HSE06 on r²SCAN geometries predicts that a Ga atom (bonded to 5 O at 1.83 to 2.31 Å) in amorphous InGaZnO4 (cooled at 3 K/ps) (defect-free, quenched sample 1) (remark: such values missed their lab check; a learned potential made the glass) has a quadrupole coupling C_Q of ⁷¹Ga of 16.7 MHz.